Formula; Space group; System; Theory; Remark; Result
Re_6/1T-PtSe2 (monolayer); -; minimum-energy piled-up or vertical arrangement; r2SCAN+rVV10; -; "shortest Re-Re distance in the cluster 2.41 Å; shortest bond length to surface Se 2.54 Å; Q_Bader of the cluster 1.76 e; sum of the Hirshfeld spin moments of the cluster atoms 0.0 μB; cluster–support adhesion energy, E_adh (gas-phase cluster fixed in the adsorbed geometry as reference, positive for binding) 7.13 eV"
SiCl4* dissociation to SiCl3* + Cl* on the (112) face of Si-terminated tetragonal MoSi2 carrying 2.4 (CH3)3CN per nm²; -; surface cell area 1.65 nm²; RPBE//rev-vdW-DF2; "the barrier may be too high, as the path starts above the reactants' lowest state; the surface itself rearranges; the layer rearranges into a higher form than its reference, and a lower one may exist; the barrier may be too low, as DFT didn't follow the whole path"; ETS relative to the gas-phase reactant 2.18 eV
dried amorphous SiO2, with strained, exposed Si and 1.4 free OH per nm²; -; "O atom (bonded to C and Si, and to Si of the surface; O-C 1.44 Å, O-Si 1.92 Å, O-surface Si 1.75 Å) of intact adsorbed Si(nPr)(OMe)3, coverage 0.69 per nm²"; PBEsol ΔSCF on r2SCAN+rVV10 geometries; "not checked against measurements; one small patch, and a learned potential made the glass; the surface is metastable, as it has a lower form"; core-level O 1s binding-energy shift (relative to O bonded to C and Si in gaseous Si(nPr)(OMe)3, 1.42 and 1.64 Å from its heavy neighbours) 1.54 eV
amorphous 2:1:3 indium-gallium-zinc oxide; -; O atom (neighbours Zn at 1.96 Å (which has 4 O), In at 2.09 Å (5 O), In at 2.13 Å (6 O), In at 2.40 Å (6 O)), defect-free quenched configuration #6, spectral broadening 1 eV, measured ZnO peak used as the energy calibration standard; r2SCAN with a full core hole; "not checked against measurements; a learned potential made the glass"; "absolute height of the 1st of 2 peaks in the oxygen K-edge absorption spectrum 0.77 Mb; peak absorption cross section at the oxygen K edge (2nd peak out of 2) 0.97 Mb"
H transfer to the surface (SiH2I2* → SiHI2* + H*) on the Si-terminated (112) slab of tetragonal WSi2 with a preadsorbed Cl layer of 8.0 atoms nm⁻²; -; surface cell area 1.24 nm²; harmonic transition-state theory on RPBE//rev-vdW-DF2; "the layer has a lower arrangement that the search missed; the surface itself rearranges; counts from the reactant's rearranged layer; the top may be too high, as its layer is in a higher form than the reactant's; may include a further rebuilding of the surface; no saddle was found on the path"; log10(reaction probability per collision from the gas) at 300 °C, site blocking by the layer ignored -23.9
monoclinic ZrO2; P21/c; F-Ca pair (F_O–Ca_Zr), charge 0, spin 1/2, on the O site with 3 Zr at a mean 2.09 Å, about C1 symmetry, nucleus: O with 2 Zr at 2.06 to 2.14 Å, 1 O at 2.13 Å and 1 Ca at 2.36 Å, with the most spin; hybrid DFT (HSE06); this charge is never the stable one; "smallest-magnitude principal value of the ¹⁷O hyperfine tensor 48.7 MHz; ¹⁷O principal hyperfine coupling constant (middle by magnitude) 50.5 MHz; largest-magnitude principal value of the ¹⁷O hyperfine tensor -241 MHz; core correction A1c to the ¹⁷O Fermi-contact hyperfine coupling 83.5 MHz"
HCOOH adsorbed on Ru(0001) precovered with 0.6 cymene per nm²; -; 1.59 nm² cell, cymene: p-cymene; optB88-vdW//rev-vdW-DF2; "the same calculation in rev-vdW-DF2 missed its lab check on clean surfaces; the clean surface's cell may differ in width"; E_ads − E_ads(clean surface), positive if weaker 0.03 eV
zinc-blende GaAs; F-43m; O on As's site next to Si on Ga's site, charge -1, spin 1/2, about Cs symmetry, nucleus: As with 4 Ga at 2.43 to 2.53 Å, 2.53 Å from the atom with the most spin, mean of 2 alike; r2SCAN on HSE06 geometries; "this charge is never the stable one; the isotropic part lacks core polarization; in a test radical the isotropic part was over 25% off the all-electron value"; "⁷⁵As isotropic hfcc 106 MHz; ⁷⁵As dipolar hyperfine coupling A_dip (A∥ = A_iso + 2A_dip) 9.89 MHz"
gaseous CrO2(OEt)2; -; name: diethoxodioxochromium; ωB97M-V//ωB97X-D3(BJ); the ion is at best metastable; cation energy change on optimisation from the neutral molecule's geometry -0.50 eV
AlN; P63mc; interstitial N at the core of the pure screw threading dislocation with b = [0001], b = [0001], line direction [0001], lowest-energy core found, one defect every 10.0 Å along the line; dielectric-dependent r2SCAN hybrid on r2SCAN geometries; the same calculation in r2SCAN missed its lab check in Si; binding energy to the dislocation in charge state -1 (positive = attractive) 5.05 eV
a regular O atom near the interface of HfO2 on Si(001); -; 1.2 Å into the amorphous HfO2 from interface 2, the lower (001) face of Si against HfO2, total charge +1, reaction: H in a bond of the channel → H on the interface's O; DFT (r2SCAN); "one path at one site in one model; the reactants have a lower arrangement; not checked against measurements"; "ΔE‡ (forward) 1.09 eV; reaction energy -0.66 eV"
TaN; P-62m; V_N–He complex, helium with 3 Ta and 1 N in its coordination shell; DFT (r2SCAN); -; "ħω_min of the three He normal modes (frozen host) 51 meV; intermediate ħω of the three localized He modes in a rigid host lattice 61 meV; vibrational quantum hν of He in a rigid host (stiffest of three modes) 131 meV"
zinc-blende Si0.5Ge0.5; -; Zn at the Si position, an ordered alloy, charge -1, spin 1/2, about Cs symmetry, nucleus: Si with 4 Ge at 2.40 Å, 6.02 Å from the atom with the most spin, mean of 2 alike; hybrid DFT (HSE06); "probably depends on the cell's size; the isotropic part lacks core polarization"; "smallest-magnitude principal value of the ²⁹Si hyperfine tensor -1.69 MHz; ²⁹Si A-tensor principal component of second-largest magnitude -2.05 MHz; largest-magnitude principal value of the ²⁹Si hyperfine tensor -7.49 MHz"
5-coordinate surface site on α-AlF3(01-12); -; "ligand transfer F* + BCl3 → Cl* + BFCl2, which hands Cl to a top Al atom (originally bonded to 5 F; already with 2 Cl in place of as many F), 1.92 nm² surface cell"; r2SCAN+rVV10; -; ZPVE correction to the adsorption energy before reaction 0.04 eV
Fe-doped 2H-WS2 (P63/mmc) with 4.17% of W sites substituted (7.7×10²⁰ cm⁻³); -; bulk layered crystal, neutral dopants (q = 0) in a periodic array, cell vectors fixed at the undoped r2SCAN+rVV10 lattice, site symmetry -6m2, no spin-orbit interaction; TASK on r2SCAN+rVV10 geometries; "not checked against measurements; another form is close in energy, and other methods may prefer it; the valence band edge is ill-defined"; "⟨E⟩ − E_VBM of the lowest minority-spin Fe d conduction-band level 1.54 eV; Ed,min − EV for the lowest minority-spin Fe d level in the conduction band 1.23 eV; top of the lowest spin-minority Fe d-derived band in the CB, measured from the VBM 1.78 eV; lowest minority-spin CB Fe d level occupation 0.0 %; Fe character of the lowest minority spin Fe d-derived conduction-band level 54 %"
ordered Ga0.75Al0.25P; P-43m; Ca at the Al position, alloy with an ordered atomic arrangement; hybrid DFT (HSE06); -; "dNN(Ca–P) at q = 0 2.66 Å; distance of the Ca atom from the lattice site, charge 0 0.33 Å; dNN(Ca–P) at q = -1 2.64 Å; distance of the Ca atom from the lattice site, charge -1 0.04 Å"